Computed values

InGaZnO<sub>4</sub> (amorphous, quench rate = 3 K/ps), O atom (bonded to 1 In, 1 Ga and 1 Zn; 1.74 Å from the defect) at interstitial H (charge -1; as a hydroxyl; nearest metals Ga at 2.4 Å, Zn at 2.5 Å, Zn at 2.6 Å, In at 2.7 Å and In at 2.8 Å) | LAK on r²SCAN geometries (remark: such values missed their lab check; a learned potential made the glass; metals trap two of the electrons, and in HSE06 such forms are almost never as stable as charge +1; includes a lasting rearrangement of the glass; the sign means little, as η is near 1) | ¹⁷O quadrupole coupling C_Q (eQV_zz/h): -3.76 MHz